{"formula": "tetragonal Al₇PSb₆", "sg": "I4̄m2, tetragonal", "xc": "DFT (PBEsol)", "remark": "doubtful", "orientationally averaged electronic relative permittivity ε_r,∞": 11.83, "direction-averaged n(0)": 3.439}
{"formula": "trigonal CaZn₂O₃", "sg": "P3m1, trigonal", "case": "under 12 GPa pressure", "xc": "DFT (PBEsol)", "remark": "doubtful", "orientationally averaged electronic relative permittivity ε_r,∞": 4.491, "direction-averaged n(0)": 2.119}
{"formula": "tetragonal Li₂BaGeO₄", "sg": "I4̄2m, tetragonal", "xc": "HLE16", "orientationally averaged electronic relative permittivity ε_r,∞": 2.870, "direction-averaged n(0)": 1.694, "Δn (n_e − n_o)": 0.019}
{"formula": "orthorhombic HfZr₂TiO₈", "sg": "C222, orthorhombic", "case": "+3% biaxial (010) strain at constant perpendicular cell length", "xc": "DFT (PBEsol)", "orientationally averaged electronic relative permittivity ε_r,∞": 4.926, "direction-averaged n(0)": 2.220}
{"formula": "MgZn3O4", "sg": "Pm", "case": "-0.75% uniaxial strain along [001]", "xc": "DFT (PBEsol)", "remark": "doubtful", "orientationally averaged electronic relative permittivity ε_r,∞": 4.411, "direction-averaged n(0)": 2.100}
{"formula": "Sc3InN4", "sg": "Pm-3m", "case": "-1% biaxial strain in the (001) plane", "xc": "DFT (PBEsol)", "remark": "doubtful", "orientationally averaged electronic relative permittivity ε_r,∞": 12.75, "direction-averaged n(0)": 3.571}
{"formula": "monoclinic Au₂In₂S₃Te", "sg": "C2, monoclinic", "xc": "DFT (PBEsol)", "remark": "doubtful", "orientationally averaged electronic relative permittivity ε_r,∞": 10.31, "direction-averaged n(0)": 3.212}
{"formula": "Al4GeSb2Se", "sg": "I-42m", "xc": "DFT (PBEsol)", "remark": "doubtful", "orientationally averaged electronic relative permittivity ε_r,∞": 11.94, "direction-averaged n(0)": 3.456}
{"formula": "tetragonal BaMoSe₄", "sg": "I4₁/a, tetragonal", "xc": "DFT (PBEsol)", "remark": "doubtful", "orientationally averaged electronic relative permittivity ε_r,∞": 9.648, "direction-averaged n(0)": 3.106}
{"formula": "hexagonal TiSiC₂", "sg": "P6₃mc, hexagonal", "xc": "DFT (PBEsol)", "remark": "doubtful", "orientationally averaged electronic relative permittivity ε_r,∞": 15.13, "direction-averaged n(0)": 3.890}
{"formula": "rhombohedral LuAuO₂", "sg": "R3̄m, rhombohedral", "xc": "AK13", "orientationally averaged electronic relative permittivity ε_r,∞": 4.844, "direction-averaged n(0)": 2.201, "Δn (n_e − n_o)": -0.061}
{"formula": "rhombohedral LiTaSe₃", "sg": "R3c, rhombohedral", "xc": "DFT (PBEsol)", "remark": "doubtful", "orientationally averaged electronic relative permittivity ε_r,∞": 21.99, "direction-averaged n(0)": 4.689}
{"formula": "tetragonal Rb₂HfClBr₅", "sg": "I4mm, tetragonal", "xc": "DFT (PBEsol)", "orientationally averaged electronic relative permittivity ε_r,∞": 3.437, "direction-averaged n(0)": 1.854, "Δn (n_e − n_o)": -0.030}
{"formula": "tetragonal Cs₄KCuO₂Te", "sg": "P4/mmm, tetragonal", "xc": "DFT (PBEsol)", "remark": "doubtful", "orientationally averaged electronic relative permittivity ε_r,∞": 3.780, "direction-averaged n(0)": 1.944}
{"formula": "monoclinic CsUO₃Br", "sg": "P2₁/m, monoclinic", "case": "uniaxial [010] strain of +3%", "xc": "SOGGA", "orientationally averaged electronic relative permittivity ε_r,∞": 3.659, "direction-averaged n(0)": 1.913}
{"formula": "monoclinic Na₅NpO₆", "sg": "C2/m, monoclinic", "xc": "SOGGA11", "orientationally averaged electronic relative permittivity ε_r,∞": 3.021, "direction-averaged n(0)": 1.738}